First-principles data

r²SCAN predicts that the (11-2) face of ZnPtY2 [P2_1/m, No. 11] has a vacuum work function of 3.42 eV.

r²SCAN gives the (221) face of CsCl-type BeTi a vacuum work function of 4.03 eV.

r²SCAN predicts that the (40-3) face of Mo2Nb6Hf [C2/m, No. 12] has a vacuum work function of 4.59 eV.

r²SCAN predicts that the (111) surface of BaPt2As2 [P4/nmm] has a vacuum work function of 3.68 eV.

r²SCAN predicts that the (102) face of GaCo5Mn4 [P4/mmm, No. 123] has a vacuum work function of 4.10 eV.

PBEsol gives the (11-22) face of Hf5Ge3 [P6_3/mcm, No. 193] a vacuum work function of 3.90 eV.

r²SCAN predicts that the (11-3) face of Al5Mn4 [C2/m, No. 12] has a vacuum work function of 4.49 eV.

r²SCAN predicts that the (010) face of Fe4Mn [Fmmm, No. 69] has a vacuum work function of 4.51 eV.

r²SCAN predicts that the (110) face of A15 trimolybdenum silicide has a vacuum work function of 4.58 eV.

r²SCAN gives the (112) face of Au3Rh3Sc2 [Pmmm, No. 47] a vacuum work function of 4.58 eV.

r²SCAN predicts that the (110) face of Pb7Ca [Fm-3m, No. 225] has a vacuum work function of 3.68 eV.

r²SCAN gives the (210) face of FeTaGe [Pnma, No. 62] a vacuum work function of 4.59 eV.

PBEsol gives the (107) face of Cu6Sr2P5 [I4/mmm, No. 139] a vacuum work function of 3.86 eV.

r²SCAN predicts that the (201) surface of Ti2Si [I4/mcm] has a vacuum work function of 3.66 eV.

r²SCAN gives the (100) face of PtCaSi3 [I4mm, No. 107] a vacuum work function of 4.13 eV.

r²SCAN gives the (0001) face of AgLi2P [P6_3/mmc, No. 194] a vacuum work function of 1.99 eV.